DFT results

r2SCAN predicts that Li13Al5 intermetallic (P-3m1) has a cell volume per atom of 16.9 Å³ per atom. r2SCAN predicts that NaPd4Sb2 (R-3m) has a cell volume per atom of 19.9 Å³ per atom.